DFT results

Q: What does r²SCAN+rVV10 give for BaCaNi2Si2 (P4mm)?
A: The bulk elastic modulus is 31 GPa.

Q: What does HSE06 give for SrEu2AsCl3 (No. 123)?
A: The calculated bandgap energy is 1.05 eV.

Task: estimate the r2SCAN result for BiZr2O2 (No. 139) (remark: metallic, and in good metals electrons carry most of the heat).
Answer: B/G ratio 1.98, longitudinal speed of sound 5.25 km s⁻¹, S-wave velocity VS 2.89 km s⁻¹, Debye sound velocity vD 3.22 km s⁻¹, Debye temperature (ΘD) 378 K and minimum lattice thermal conductivity 0.95 W/mK

Q: What does r2SCAN give for TaCo3In2 (No. 123)?
A: The main component Vzz of the EFG tensor at Ta is 17.3 ×10²¹ V/m², the Ta-site field-gradient asymmetry parameter is 0.00, the absolute value of eQV_zz/h at the tantalum nucleus is 1326 MHz, the highest-frequency Ta NQR line is 284 MHz, the main component Vzz of the EFG tensor at In is -4.67 ×10²¹ V/m² and the In-site field-gradient asymmetry parameter is 0.00.

Q: What does r2SCAN give for ordered Mg0.25Cd0.75O (No. 47)?
A: The band gap Eg neglecting spin-orbit coupling (r2SCAN) is 0.48 eV.

Q: What does r2SCAN give for SrCoAl4 (No. 51)?
A: The distance between the nearest cobalt and aluminum atoms is 2.29 Å and the distance between the nearest strontium and cobalt atoms is 3.17 Å.

Q: What does r²SCAN+rVV10 give for CaBr2·4H2O (P-1)?
A: The average Ca Bader charge is 1.65 e, the average O Bader charge is -1.26 e, the average H Bader charge is 0.61 e and the average Br Bader charge is -0.74 e.

Task: estimate the r²SCAN+U result for CoV5O12 (No. 1).
Answer: shear modulus μ 34.9 GPa, elastic modulus 89.6 GPa, Poisson's ratio 0.28, calculated density 3.49 g/cc, bulk modulus 68.3 GPa and AU 0.36

Task: estimate the r2SCAN result for CePt2B (No. 180).
Answer: unscreened plasma frequency 2.26 eV, √⟨v_F²⟩ 3.15 ×10⁵ m/s, ρ0 × λ 34.0 ×10⁻¹⁶ Ω m², ωp,min 1.90 eV, plasma frequency along the direction where it is highest 2.86 eV and best-axis ρλ 22.6 ×10⁻¹⁶ Ω m²

Task: estimate the r2SCAN result for RuZnGe4 (I4/mcm).
Answer: shear modulus μ 75.8 GPa, elastic modulus 187 GPa, Poisson's ratio 0.23, calculated density 7.79 g/cc, bulk modulus 117 GPa and AU 0.33

Task: estimate the r2SCAN result for Mg2Pt4Si3 (No. 64).
Answer: imaginary part of the interband dielectric function at 0.5 eV 79, imaginary part of the interband dielectric function at 0.75 eV 50, imaginary part of the interband dielectric function at 1 eV 34, imaginary part of the interband dielectric function at 1.25 eV 23, imaginary part of the interband dielectric function at 1.5 eV 19 and imaginary part of the interband dielectric function at 2 eV 14

Q: What does r2SCAN give for half-Heusler yttrium palladium bismuthide?
A: The E(VB) − E(VB−1) is 0.00 eV.